* monoclinic GaTa₄Hf₄Si₃ (P2): r2SCAN+SOC (remark: doubtful: it includes the strain energy of another functional's geometry) mixing energy relative to HfTaGa and HfTaSi in the Ima2 structure -2.660 meV atom⁻¹